First-principles data

compound, space group, case, method, remark, ε(+2/+1) − E_VBM at ΔV/V = -1.5% (hydrostatic) [eV], ε(+2/+1) − E_VBM at ΔV/V = +1.5% (hydrostatic) [eV], (+2/+1) charge transition level above the VBM at -2% biaxial strain in the (001) plane [eV], (+2/+1) charge transition level above the VBM at +2% biaxial strain in the (001) plane [eV], "Fermi level above EV at which the stable charge state changes between +2 and +1, for the lowest-energy defect orientation at -1% strain under uniaxial stress along [100] [eV]", "Fermi level above EV at which the stable charge state changes between +2 and +1, for the lowest-energy defect orientation at +1% strain under uniaxial stress along [100] [eV]"
4H-SiC, P63mc, "Mo on Si's site, in its lowest form at each charge", DFT-HSE06, its two charges lie on unlike sites or axes; not checked against measurements, 0.544, 0.510, 0.532, 0.359, 0.460, 0.467